## Ag1 Fe1 O2 [C2/c, monoclinic], (001) surface, 5.0 Å film
HISS results
remark: doubtful: the run may have ended in a false, metastable or unconverged electronic or spin state
maximum site-projected spin moment: 2.632 μB

## C1 Rh1 V2 [R3m, rhombohedral], (11-20) surface, 5.7 Å film
BEEF-vdW results
density of electronic states g(E) within roughly 0.2 eV on either side of the Fermi level: 0.979 states/eV per atom

## C3 Nb2 Y2 [P-1, triclinic], Va_C (q = 0) (next to 2 Nb), 35-atom cell, from the pure elements
r2SCAN+D3(BJ)-ATM results
remark: doubtful: it includes the strain energy of another functional's geometry
formation energy: 2.0 eV

## wurtz-stannite Ag2CdGeS4, Hg_Cd, 1 in 4
LDA results
remark: doubtful: it includes the strain energy of another functional's geometry
energy of substitution: 0.8 eV

## Ag1 O4 Ru1 [C2/c, monoclinic], Va_Ru (q = 0), 24-atom cell
HSE06 results
remark: doubtful: the average over energy may be far from the value at the Fermi level itself, and can even change the other way
density of electronic states g(E) within roughly 0.4 eV on either side of the Fermi level: 0.150 states/eV per atom

## Ni3 Pt1 [R-3m, rhombohedral], (10-10) surface, 6.8 Å film
r2SCAN results
calculated energy band gap: 0.0 eV

## sudovikovite (PtSe2), Re_Pt, 1 in 9
HSE06 results
M_tot per cell: 2.979 μB
maximum site-projected spin moment: 2.083 μB

## Cd1 Ge1 O6 Te1 [P312, trigonal], F_O, 1 in 18
r2SCAN results
a: 5.110 Å
c-axis length: 4.854 Å
doped-site bond distance d_avg, averaged over the 2 nearest neighbours: 2.165 Å
volume change per atom: 1.935 %

## C3 Ge2 Si4 Sn1 [Imm2, orthorhombic], 2D sheet, 1 layer
PET-OMat-S (machine-learned potential) results
remark: doubtful: it includes the strain energy of another functional's geometry
ΔH_f: 0.2 eV per atom

## Cu2 Hg1 I4 [P-42m, tetragonal], Ga_Hg, 1 in 4
EV93 results
M_tot per cell: 0.926 μB
maximum site-projected spin moment: 0.228 μB

## Mg2NiO3 [P-3m1]
PBEsol+U results
magnetic moment per atom: 0.3 μ_B/atom

## Au2 Cs1 Rb1 [Fm-3m, cubic], Ba_Cs, 1 in 8
r2SCAN results
a: 8.352 Å
doped-site bond distance d_avg, averaged over the 8 nearest neighbours: 3.322 Å
volume change per atom: -1.319 %